Calculated properties

Compound; Space group; Theory; Result; measured
RbLaSi(CN2)4; I-4, tetragonal; r²SCAN; "electron mass (in the ab plane) 5.1 m_e; electron mass (along c) 42 m_e"; -
SrAg2GeS4; Pmn21; r²SCAN+rVV10; "electron mass (along a) 0.21 m_e; electron mass (along c) 0.23 m_e; electron mass (along b) 0.27 m_e"; -
PbGaF5; C2/c, monoclinic; r²SCAN; "electron mass (at 9° from [101]) 0.66 m_e; electron mass (along b) 0.68 m_e; electron mass (at 15° from [10−1]) 0.78 m_e"; -
Na2Hg(SO4)2; C2/c, monoclinic; r²SCAN; "electron mass (at 3° from the normal to the bc plane) 0.49 m_e; electron mass (along b) 0.82 m_e; electron mass (at 3° from c) 0.97 m_e"; -
NaMn3(HPO4)2(PO4); C2/c, monoclinic; r²SCAN+U; "electron mass (along a) 0.48 m_e; electron mass (along b) 0.51 m_e; electron mass (normal to the ab plane) 0.52 m_e"; -
GaBr2F; Pnna, orthorhombic; r²SCAN+rVV10; "electron mass (along a) 0.44 m_e; electron mass (along b) 0.45 m_e; electron mass (along c) 0.69 m_e"; -
Ga(NH3)3F3; P21/c, monoclinic; r²SCAN+rVV10; "electron mass (at 9° from a) 0.51 m_e; electron mass (across that direction) 0.49 m_e"; -
Mg3V2O8; R-3m, rhombohedral; r²SCAN; "electron mass (in the ab plane) 9.6 m_e; electron mass (along c) 5.8 m_e"; -
PbMgSn2Cl8; P2/m; r²SCAN+rVV10; "electron mass (at 11° from c) 0.84 m_e; electron mass (along b) 0.87 m_e; electron mass (at 11° from the normal to the bc plane) 1.6 m_e"; -
LiCa7Ge3H3; Pnma, orthorhombic; r²SCAN; "electron mass (along a) 0.48 m_e; electron mass (along b) 1.2 m_e; electron mass (along c) 1.2 m_e"; -
ordered BaCd0.5Zn0.5AsF; P-4m2, tetragonal; r²SCAN; "electron mass (in the ab plane) 0.17 m_e; electron mass (along c) 2.0 m_e"; -
Na2Cu2Si4O11; P-1; r²SCAN; electron mass (along b) 2.6 m_e; -
Cu2MgSiSe4; Pmn21; r²SCAN; "electron mass (along c) 0.17 m_e; electron mass (along a) 0.18 m_e; electron mass (along b) 0.20 m_e"; -
Rb2LiRhH6; P-3m1, trigonal; r²SCAN; "electron mass (in the ab plane) 1.4 m_e; electron mass (along c) 0.90 m_e"; -
KLiScCl5; C2/c, monoclinic; r²SCAN+rVV10; "electron mass (at 2° from c) 1.1 m_e; electron mass (at 2° from the normal to the bc plane) 10 m_e"; -
Rb2PdMoS4; Fddd, orthorhombic; r²SCAN+rVV10; "electron mass (along b) 1.7 m_e; electron mass (along a) 3.6 m_e; electron mass (along c) 5.2 m_e"; -
NH4K5Zn4Sn5S17; I-4m2, tetragonal; r²SCAN+rVV10; "electron mass (in the ab plane) 0.36 m_e; electron mass (along c) 0.38 m_e"; -
CsSrGaS3; Cmcm, orthorhombic; r²SCAN+rVV10; "electron mass (along a) 0.22 m_e; electron mass (along c) 0.61 m_e; electron mass (along b) 1.3 m_e"; -
Gd2P3N7; P-421m, tetragonal; r²SCAN; "electron mass (in the ab plane) 1.6 m_e; electron mass (along c) 2.7 m_e"; -
Ca5V3O12F; P63/m; r²SCAN; "electron mass (in the ab plane) 27 m_e; electron mass (along c) 5.6 m_e"; -
Cr2Te2Se; R-3m; r²SCAN+rVV10; "electron mass (in the ab plane) 1.0 m_e; electron mass (along c) 1.3 m_e"; -
KPuO(PO4); C2/c; r²SCAN; electron mass (along c) 1.4 m_e; -
NdOsH5; Cmcm, orthorhombic; r²SCAN; "electron mass (along c) 0.31 m_e; electron mass (along b) 1.7 m_e; electron mass (along a) 4.2 m_e"; -
C24H32Lu2O22; P-1, triclinic; r²SCAN+rVV10; "electron mass (at 26° from [1−10]) 19 m_e; electron mass (at 16° from the normal to the ab plane) 26 m_e"; -
rutile-type SiO2; -; r²SCAN; "electron mass (in the ab plane) 0.50 m_e; electron mass (along c) 0.39 m_e"; SiO2 (amorphous): electron mass = 0.5 m_e (film, tunnelling effective mass, thermally grown thin oxide, Fowler-Nordheim tunnelling)
C11H18N4O5SZn; P-1; r²SCAN+rVV10; "electron mass (along a) 1.2 m_e; electron mass (at 9° from the normal to the ab plane) 14 m_e; electron mass (at 7° from the normal to the ac plane) 17 m_e"; -
Ti3AtCl7; Cm, monoclinic; r²SCAN+U+rVV10; "electron mass (along b) 3.1 m_e; electron mass (along a) 7.5 m_e"; -
Li2CdUS4; P2/m, monoclinic; r²SCAN; "electron mass (along b) 2.9 m_e; electron mass (at 2° from c) 3.1 m_e; electron mass (at 2° from the normal to the bc plane) 22 m_e"; -
beta-KSiH3; -; r²SCAN; "electron mass (along b) 0.56 m_e; electron mass (along c) 0.74 m_e; electron mass (along a) 1.2 m_e"; -
Na2YPuO6; R3, rhombohedral; r²SCAN; "electron mass (in the ab plane) 7.2 m_e; electron mass (along c) 12 m_e"; -
Nb2Ir2InBi; I-42d, tetragonal; r²SCAN; "electron mass (in the ab plane) 0.29 m_e; electron mass (along c) 0.53 m_e"; -
CsYAs2S7; C2, monoclinic; r²SCAN+rVV10; "electron mass (at 8° from the normal to the bc plane) 0.36 m_e; electron mass (along b) 0.50 m_e; electron mass (at 8° from c) 2.8 m_e"; -